Calculations on tetragonal Fe₆Co₂MnNi in P4mm, no. 99 (P4mm chemical order, 0% hetero-pairs) with PBEsol+DMFT yield a maximum long-time d-shell magnetic moment in the paramagnetic phase of 2.258 μ_B and a largest equal-time local magnetic moment of any d shell of 2.586 μ_B.
With PBEsol+DMFT, we obtain for cubic PbTi₂RuO₆ in Fm3̄m, no. 225 (at 8 GPa) a maximum long-time d-shell magnetic moment in the paramagnetic phase of 3.802 μ_B and a largest equal-time local magnetic moment of any d shell of 3.829 μ_B.
With PBEsol+DMFT, we obtain for rhombohedral Sc₃VCo₄ in R3̄m, no. 166 a maximum long-time d-shell magnetic moment in the paramagnetic phase of 0.568 μ_B, a largest equal-time local magnetic moment of any d shell of 2.025 μ_B and a quasiparticle mass enhancement of 1.778.
Calculations on orthorhombic ScMnSi in Pnma, no. 62 with PBEsol+DMFT yield a maximum long-time d-shell magnetic moment in the paramagnetic phase of 1.689 μ_B, a largest equal-time local magnetic moment of any d shell of 2.537 μ_B and a quasiparticle mass enhancement of 3.465.
Calculations on CaRhFeAsP in Imm2 (+0.75% shear strain between [010] and [001]) with PBEsol+DMFT yield a maximum long-time d-shell magnetic moment in the paramagnetic phase of 0.352 μ_B, a largest equal-time local magnetic moment of any d shell of 1.772 μ_B and a quasiparticle mass enhancement of 1.288.
With PBEsol+DMFT, we obtain for hexagonal ScTiZr₆ in P6̄m2, no. 187 a maximum long-time d-shell magnetic moment in the paramagnetic phase of 0.168 μ_B, a largest equal-time local magnetic moment of any d shell of 1.635 μ_B and a quasiparticle mass enhancement of 1.045.
Calculations on monoclinic Fe₂Co₂Cu₅Au₃ in Cm, no. 8 (-1.5% biaxial strain parallel to (001)) with PBEsol+DMFT yield a maximum long-time d-shell magnetic moment in the paramagnetic phase of 2.482 μ_B and a largest equal-time local magnetic moment of any d shell of 2.692 μ_B.
With PBEsol+DMFT, we obtain for trigonal Co₂AlSi₂ in P3̄m1, no. 164 (-2% biaxial strain parallel to (0001)) a maximum long-time d-shell magnetic moment in the paramagnetic phase of 0.030 μ_B, a largest equal-time local magnetic moment of any d shell of 1.274 μ_B and a quasiparticle mass enhancement of 1.169.
With PBEsol+DMFT, we obtain for tetragonal Ti₄Ir₂Co₄NiPtAl₄ in I4̄2m, no. 121 (+1% axial strain in the [001] direction) a maximum long-time d-shell magnetic moment in the paramagnetic phase of 0.745 μ_B, a largest equal-time local magnetic moment of any d shell of 1.561 μ_B and a quasiparticle mass enhancement of 2.128.
Calculations on orthorhombic Ca₂CoZn₂ in Immm, no. 71 with PBEsol+DMFT yield a maximum long-time d-shell magnetic moment in the paramagnetic phase of 0.318 μ_B, a largest equal-time local magnetic moment of any d shell of 1.328 μ_B and a quasiparticle mass enhancement of 1.371.
Calculations on rhombohedral NiLi₂Mn₂O₆ in R3, no. 146 with PBEsol+DMFT yield a maximum long-time d-shell magnetic moment in the paramagnetic phase of 2.947 μ_B and a largest equal-time local magnetic moment of any d shell of 3.126 μ_B.
With PBEsol+DMFT, we obtain for triclinic C₁₀H₂₄Cu₂N₄O₈ in P1̄, no. 2 (at 8 GPa) (remark: not the ground state) a maximum long-time d-shell magnetic moment in the paramagnetic phase of 0.806 μ_B and a largest equal-time local magnetic moment of any d shell of 0.913 μ_B.
Calculations on TiAg in P4/mmm with PBEsol+DMFT yield a maximum long-time d-shell magnetic moment in the paramagnetic phase of 0.454 μ_B, a largest equal-time local magnetic moment of any d shell of 1.743 μ_B and a quasiparticle mass enhancement of 1.417.
Calculations on hexagonal MoP in P6̄m2, no. 187 (+3.6% [112̄0]/[0001] shear strain) with PBEsol+DMFT yield a maximum long-time d-shell magnetic moment in the paramagnetic phase of 0.099 μ_B, a largest equal-time local magnetic moment of any d shell of 1.715 μ_B and a quasiparticle mass enhancement of 1.085.
With PBEsol+DMFT, we obtain for cubic Nb₃W₅ in Im3̄m, no. 229 a maximum long-time d-shell magnetic moment in the paramagnetic phase of 0.033 μ_B, a largest equal-time local magnetic moment of any d shell of 1.699 μ_B and a quasiparticle mass enhancement of 1.024.
With PBEsol+DMFT, we obtain for FeAgCu2 in I-4m2 a maximum long-time d-shell magnetic moment in the paramagnetic phase of 2.564 μ_B and a largest equal-time local magnetic moment of any d shell of 2.713 μ_B.
Calculations on hexagonal ZrMn₆GaSn₅ in P6̄m2, no. 187 with PBEsol+DMFT yield a maximum long-time d-shell magnetic moment in the paramagnetic phase of 3.029 μ_B and a largest equal-time local magnetic moment of any d shell of 3.319 μ_B.
With PBEsol+DMFT, we obtain for orthorhombic SrFe₂O₄ in Imma, no. 74 a maximum long-time d-shell magnetic moment in the paramagnetic phase of 4.753 μ_B and a largest equal-time local magnetic moment of any d shell of 4.776 μ_B.
With PBEsol+DMFT, we obtain for orthorhombic TiCo₆Al₆ in Immm, no. 71 a maximum long-time d-shell magnetic moment in the paramagnetic phase of 0.424 μ_B, a largest equal-time local magnetic moment of any d shell of 1.682 μ_B and a quasiparticle mass enhancement of 1.567.
With PBEsol+DMFT, we obtain for tetragonal MgSc₂Fe in P4/mmm, no. 123 a maximum long-time d-shell magnetic moment in the paramagnetic phase of 0.202 μ_B, a largest equal-time local magnetic moment of any d shell of 1.662 μ_B and a quasiparticle mass enhancement of 1.157.
Calculations on D03 Fe₃Si (+2.4% [001] uniaxial strain, lateral dimensions fixed) with PBEsol+DMFT yield a maximum long-time d-shell magnetic moment in the paramagnetic phase of 2.318 μ_B and a largest equal-time local magnetic moment of any d shell of 2.591 μ_B.
With PBEsol+DMFT, we obtain for tetragonal TaPt₂Ni in I4/mmm, no. 139 (+1% axial strain in the [001] direction) a maximum long-time d-shell magnetic moment in the paramagnetic phase of 0.076 μ_B, a largest equal-time local magnetic moment of any d shell of 1.016 μ_B and a quasiparticle mass enhancement of 1.206.
With PBEsol+DMFT, we obtain for tetragonal Rh₃Co₅ in I4̄m2, no. 119 a maximum long-time d-shell magnetic moment in the paramagnetic phase of 0.749 μ_B, a largest equal-time local magnetic moment of any d shell of 1.656 μ_B and a quasiparticle mass enhancement of 1.976.
With PBEsol+DMFT, we obtain for tetragonal RuIn₃ in P4₂/mnm, no. 136 (+3% biaxial strain parallel to (110)) a maximum long-time d-shell magnetic moment in the paramagnetic phase of 0.074 μ_B and a largest equal-time local magnetic moment of any d shell of 1.463 μ_B.